[DFT-r2SCAN] (001) Ti3N2S surface in P4/nmm, No. 129: vacuum work function = 4.2 eV
[DFT-r2SCAN] (010) YTi2Si surface in Cmcm, No. 63: vacuum work function = 2.6 eV
[r2SCAN+rVV10] Zr2MoTc in Fm-3m, (110) surface: vacuum work function = 4.4 eV
[DFT-r2SCAN] (101) BaAcAg2 surface in P21/m, No. 11: vacuum work function = 2.2 eV
[DFT-PBE] (211) B2 ScRu surface: vacuum work function = 3.7 eV
[DFT-r2SCAN] LiYPd2 in Fm-3m, (111) surface: vacuum work function = 3.5 eV